DFT results

Al-for-Hf substitution in a metal-insulator-metal structure (TiN(111) electrodes, orthorhombic Hf$_{0.5}$Zr$_{0.5}$O$_2$, 5.6 excess O per nm²), site with 7 O ligands inside the orthorhombic Hf$_{0.5}$Zr$_{0.5}$O$_2$ layer, 3.1 Å away from the electrode's last atomic plane at interface 1, areal concentration 6.3×10¹³ per cm² by PBEsol (remark: one site in one model) => number of Bader electrons that the electrode gains from the defect -0.35, Bader charge of the Al atom 2.52 e